crystal  space group  method  result
Hf5N5O2  #12  DFT (r2SCAN)  average distance between O and its 4 nearest neighbours 2.166 angstrom
OPb4S3  #6  rVV10  average distance between O and its 4 nearest neighbours 2.653 angstrom; average distance between S and its 4 nearest neighbours 2.952 angstrom
Mg2CdZnSO3  Pm  DFT-PBEsol  average distance between O and its 4 nearest neighbours 2.068 angstrom; average distance between S and its 4 nearest neighbours 2.354 angstrom